DFT results

When an As interstitial in hawleyite (cadmium sulfide) is calculated with DD-RSH-CAM (remark: the guest may have taken a host atom's site), the d_NN(As–S) at q = +3 is 2.26 Å and the d_NN(As–S) at q = -1 is 2.22 Å.

When an As interstitial in Ge4Se3S (#2) (chemically ordered alloy) is calculated with r²SCAN+rVV10, the d_NN(As–S) at q = +3 is 2.28 Å, the d_NN(As–Se) at q = +1 is 2.37 Å and the d_NN(As–S) at q = -1 is 2.19 Å.

When an As interstitial in 1T-hafnium disulfide is calculated with DD-RSH-CAM, the d_NN(As–S) at q = +1 is 2.64 Å and the d_NN(As–S) at q = -1 is 2.21 Å.